First-principles data

Crystal, Symmetry, Case, Method, Mean nearest-neighbor separation [Å], Average distance from the S site to its 4 nearest neighbors [Å]
Zn2CdHgS4, P-42m, on the lattice of Zn2CdHgSe4, GGA-PBE, 2.546, 2.592